Computed values

NiFe3B2 [Cmcm], ε_biax = -1% in the (001) plane by PET-OMat-S (machine-learned potential) => energy relative to the unstrained cell 2.200 meV/atom, mean in-plane stress, positive in tension -3.937 GPa
Cd2ZnS2Se [P3m1], +3.6% uniaxial strain along [11-20] by DFT (PBE) => energy relative to the unstrained cell 5.109 meV/atom, uniaxial stress, positive in tension 1.883 GPa
In3Sc2YN6 [Cm], ε_biax = -1.2% in the (001) plane by MACE-MPA-0 (machine-learned potential) => energy relative to the unstrained cell 3.136 meV/atom, mean in-plane stress, positive in tension -3.356 GPa
pyrite-type CdS2, under uniaxial strain of +3% in the [111] direction by PET-OMat-S (machine-learned potential) => energy relative to the unstrained cell 3.922 meV/atom, uniaxial stress, positive in tension 1.906 GPa
wurtzite AlN [P63mc], uniaxial strain ∥ [11-20]: +2%, transverse dimensions constant by DFT-LDA => energy relative to the unstrained cell 4.830 meV/atom, uniaxial stress, positive in tension 7.408 GPa
ordered Zn0.25Cd0.75Se [I-42m], under uniaxial strain of -0.8% in the [110] direction by DFT-LDA => energy relative to the unstrained cell 0.158 meV/atom, uniaxial stress, positive in tension -0.286 GPa
CdTeMoO6 [P-421m], (001) biaxial strain, ε∥ = +2.4%, ε⊥ = 0 by PET-OMat-S+D3(BJ) (machine-learned potential) => energy relative to the unstrained cell 9.088 meV/atom, mean in-plane stress, positive in tension 4.029 GPa
WSeTe [P-6m2], ε_biax = +3% in the (0001) plane by rev-vdW-DF2 => energy relative to the unstrained cell 21.94 meV/atom, mean in-plane stress, positive in tension 4.908 GPa
ZnCu2O4 [I41/a], ε_biax = -1% in the (110) plane by DFT (PBEsol) => energy relative to the unstrained cell 1.102 meV/atom, mean in-plane stress, positive in tension -1.640 GPa
SnCu2Ag [Pmn21], ε_biax = -1% in the (001) plane by PET-OMAD-S (machine-learned potential) => energy relative to the unstrained cell 1.285 meV/atom, mean in-plane stress, positive in tension -1.306 GPa
SnPb2SSe2 [Immm], under uniaxial strain of +0.75% in the [100] direction by DFT (PBE) => energy relative to the unstrained cell 0.294 meV/atom, uniaxial stress, positive in tension 0.433 GPa
GeSbSe [Pnna], -0.75% biaxial strain in the (001) plane by PBE+D3(BJ) => energy relative to the unstrained cell 0.695 meV/atom, mean in-plane stress, positive in tension -0.501 GPa
Pt2Mo-type Ni2V, ε_biax = -0.75% in the (010) plane by MEAM (force field) (remark: doubtful: it relaxed to a cell whose proportions differ from the given one's by over 8%) => energy relative to the unstrained cell 2.223 meV/atom, mean in-plane stress, positive in tension -3.973 GPa
B4 MgO, (10-10) biaxial strain, ε∥ = +2%, ε⊥ = 0 by r2SCAN+D3(BJ) => energy relative to the unstrained cell 6.631 meV/atom, mean in-plane stress, positive in tension 5.070 GPa
Al4In3P3As4 [R3m], under uniaxial strain of -1.6% in the [0001] direction by DFT-LDA (remark: doubtful: it includes the strain energy of another functional's geometry) => energy relative to the unstrained cell 0.424 meV/atom
zinc blende AlP, under uniaxial strain of +0.8% in the [110] direction by GFN1-xTB (tight binding) => energy relative to the unstrained cell 0.422 meV/atom, uniaxial stress, positive in tension 0.760 GPa
VTaN2 [P-6], ε_biax = -2% in the (0001) plane by PET-OMAD-S (machine-learned potential) => energy relative to the unstrained cell 16.84 meV/atom, mean in-plane stress, positive in tension -13.32 GPa
InScAl6N8 [R-3m], (0001) biaxial strain, ε∥ = +2%, ε⊥ = 0 by DFT (PBE) => energy relative to the unstrained cell 13.28 meV/atom, mean in-plane stress, positive in tension 11.08 GPa
B3N2P [Cm], under uniaxial strain of -1.2% in the [010] direction by GFN1-xTB (tight binding) => energy relative to the unstrained cell 2.008 meV/atom, uniaxial stress, positive in tension -6.946 GPa
wurtzite CdO [P63mc], -1% biaxial strain in the (11-20) plane by DFT (PBEsol) => energy relative to the unstrained cell 0.751 meV/atom, mean in-plane stress, positive in tension -0.648 GPa
TeSe11 [C2], -1.2% biaxial strain in the (001) plane by PBE+D3(BJ) => energy relative to the unstrained cell 0.854 meV/atom, mean in-plane stress, positive in tension -0.412 GPa
WTiO5 [Amm2], ε_biax = -1.2% in the (001) plane by DFT (PBE) => energy relative to the unstrained cell 6.378 meV/atom, mean in-plane stress, positive in tension -6.141 GPa
TaV4WC6 [P-6], -1.6% biaxial strain in the (0001) plane by PET-OMat-S (machine-learned potential) => energy relative to the unstrained cell 9.501 meV/atom, mean in-plane stress, positive in tension -9.868 GPa
NiCoFe6 [Amm2], (001) biaxial strain, ε∥ = +1%, ε⊥ = 0 by EAM (force field) => energy relative to the unstrained cell 2.820 meV/atom, mean in-plane stress, positive in tension 3.809 GPa